First-principles data

When interstitial Se in Cd4Se3S (Pmn21) is calculated with HSE06, the transition level above valence band (+2/+1) is 0.03 eV, the transition level below conduction band (+2/+1) is 1.69 eV, the transition level above valence band (+1/0) is 0.51 eV and the transition level below conduction band (+1/0) is 1.21 eV.